Zn6Fe10S21 in P1 by DFT (r2SCAN) -> shear modulus of elasticity 21 GPa, modulus of elasticity in tension 52 GPa
Sc3TiO2N2 in R-3m by DFT (r2SCAN) -> shear modulus of elasticity 141 GPa, modulus of elasticity in tension 346 GPa
LiNiO2 in I41/a by r²SCAN+U -> shear modulus of elasticity 86 GPa, modulus of elasticity in tension 213 GPa
CaNi5 in P6/mmm by DFT (r2SCAN) -> shear modulus of elasticity 71 GPa, modulus of elasticity in tension 183 GPa